## Zr3AuO in Cmcm
DFT-r2SCAN results
cell volume per atom: 17.5 Å³/atom

## Li2GaAlSi2O8·2H2O in P21
DFT-r2SCAN results
mean Bader effective charge QB of Li: 0.90 e
mean Bader effective charge QB of Ga: 2.01 e
mean Bader effective charge QB of Al: 2.58 e
mean Bader effective charge QB of H: 0.62 e
mean Bader effective charge QB of Si: 3.33 e
mean Bader effective charge QB of O: -1.55 e

## GaAlBi in P21/m
DFT-r2SCAN results
4s-projected local density of states at the Fermi level per eV per gallium atom: 0.085
4p-projected local density of states at the Fermi level per eV per gallium atom: 0.18
3p-projected local density of states at the Fermi level per eV per aluminum atom: 0.20
6s-projected local density of states at the Fermi level per eV per bismuth atom: 0.034
6p-projected local density of states at the Fermi level per eV per bismuth atom: 0.41

## Sr2PdPt3In4 in P-4m2
DFT-r2SCAN results
ε2 at 0.5 eV excluding the intraband (Drude) term: 88
ε2 at 0.75 eV excluding the intraband (Drude) term: 53
ε2 at 1 eV excluding the intraband (Drude) term: 38
ε2 at 1.25 eV excluding the intraband (Drude) term: 23
ε2 at 1.5 eV excluding the intraband (Drude) term: 17
ε2 at 2 eV excluding the intraband (Drude) term: 12

## ScNiPdSn in F-43m
DFT-r2SCAN results
cell volume per atom: 16.3 Å³/atom

## AgCrF6 in P-1
DFT-HSE06 results
largest absolute integrated magnetization in any Cr atomic sphere: 1.60 μB
largest absolute integrated magnetization in any Ag atomic sphere: 0.65 μB

## lithium bifluoride in R-3m
DFT-r2SCAN results
mn* parallel to the (001) plane: 0.74 m_e
me* along c: 0.79 m_e

## NaScAt4 in P2/m
r2SCAN+rVV10 results
minimum Sc–At interatomic distance: 2.96 Å
minimum Na–At interatomic distance: 3.21 Å

## La2Ir5B4 in Fmmm
DFT-r2SCAN results
Drude plasma frequency: 2.84 eV
root-mean-square Fermi velocity: 4.08 ×10⁵ m/s
figure of merit ρ0λ: 26.6 ×10⁻¹⁶ Ω m²
minimum plasma frequency: 1.74 eV
maximum plasma energy ħω_p: 4.01 eV
ρ0λ along the best axis: 15.0 ×10⁻¹⁶ Ω m²

## YNiRhSn in F-43m
DFT-r2SCAN results
E_f: -0.59 eV/atom

## Tm3Co2Ge4 in C2/m
DFT-r2SCAN results
elastic stiffness C46: 9.3 GPa

## Rb2LiPuBr6 in P21/c
r2SCAN+rVV10 shifted to the HSE06 gap results
photon energy at which the direct absorption coefficient reaches 1 μm⁻¹: 3.73 eV
theoretical excess of the optical onset over the energy gap: 0.28 eV
photon energy at which the direct absorption coefficient reaches 10 μm⁻¹: 5.92 eV
direct contribution to the absorption coefficient at 589 nm: 0.00 per μm
ideal solar cell efficiency for a 0.5 μm thick absorber with direct absorption only: 0.3 %